Computed values

MgZr3 in I4/mmm, -0.75% biaxial strain in the (001) plane by EAM (force field) => E_strain 0.660 meV atom⁻¹, direction-averaged in-plane stress σip (positive for tension) -0.647 GPa